MoCl<sub>5</sub> adsorbed on H-terminated Si(100)-(2×1) with one H per dimer atom, coverage 0.85 per nm², intact by HSE06-D3//r2SCAN+rVV10 (remark: not checked against measurements; the gap nearly closes, so it's sensitive to the cell and method) → adsorption energy (negative if bound) -1.00 eV
a-InGaZnO<sub>4</sub> obtained at a quenching rate of 270 K ps⁻¹, Zn atom (bonded to 5 O at 1.92 to 2.24 Å), defect-free, quenched sample 3 by LAK on r2SCAN geometries (remark: such values missed their lab check; a learned potential made the glass) → quadrupole coupling C_Q of ⁶⁷Zn -26.4 MHz
borophosphosilicate glass (BPSG) with 3 B and 2 P atoms per 14 Si atoms (Si<sub>28</sub>B<sub>6</sub>P<sub>4</sub>O<sub>75</sub> cell), reaction P=O + H2O → P(OH)-OH of one molecule with one P=O bond, at one 1.45 Å bond picked for a low transition state, with the attacked P bonded to 4 O, and the double bond's O to 1 P by r2SCAN+rVV10 (remark: the glass is a bond-switching model; other bonds change too) → zero-point correction to the energy of the molecule beside the bond before it reacts (relative to the free gas and the empty glass) 0.13 eV
strontium-doped tetragonal Hf<sub>0.5</sub>Zr<sub>0.5</sub>O<sub>2</sub> (space group P42/nmc) with Sr on 6.25% of its cation sites and compensating vacancies on 3.12% of its O sites, clamped to the polar phase's (111) plane at 0% biaxial strain, in its own lowest orientation, one quasi-random Hf15Zr15Sr2O62 cell by r2SCAN+rVV10 (remark: this method missed its lab check; the tetragonal cell is distorted, and is tetragonal only on average) → mean static permittivity (at fixed strain) 32.4, static permittivity normal to the film (at fixed strain, with its fourfold axis at about 55° to the film's normal) 33.4, lowest principal static permittivity (at fixed strain) 24.3, middle principal static permittivity (at fixed strain) 33.5, highest principal static permittivity (at fixed strain) 39.6
(110) ZnF<sub>2</sub> surface, reaction Zn* + pyridine(g) → Zn(py)* (py = pyridine) at a top Zn atom (originally bonded to 5 F), 1.65 nm² cell by HSE06-D3(BJ)//r2SCAN+rVV10 (remark: not checked against measurements) → reaction energy of the ligand's uptake -1.63 eV
clean (111) surface of iridium, surface Ir atom (bonded to 9 Ir, and to Cl of the adsorbate; 0.1 Å above the adsorbate-free surface's top heavy atom; one of 2 alike) beside intact adsorbed HfCl4, coverage 0.98 per nm² by RPBE ΔSCF on r2SCAN+rVV10 geometries (remark: its lab check passed, but had no case like this) → core-level Ir 4f7/2 binding energy (from the Fermi level, calibrated to one measured line) 60.57 eV, core-level Ir 4f7/2 binding-energy shift (relative to the substrate's own line) -0.24 eV
Ge–H bond cleavage by F⁻ in the germanium cluster model GeH(GeH<sub>3</sub>)(OH)–H in aqueous solution, 3 further explicit waters, etchant at 1 mol/L, associative path by PBE0-D3(BJ)/SMD//B3LYP-D4 (remark: this method missed its lab check; no saddle was found, so a constrained structure stands in for it) → Gibbs energy of the second transition state relative to the separated reactants (Ge-H breaks, 25 °C) 144.0 kJ/mol
211 MAX phase Ta<sub>2</sub>AlC by RPBE + Boltzmann transport (remark: the same calculation in r2SCAN missed its lab check) → phonon-limited resistivity at 673 K (along a) 27.7 μΩ cm, phonon-limited resistivity at 673 K (along c) 136 μΩ cm, phonon-limited resistivity at 673 K (averaged over directions) 37.7 μΩ cm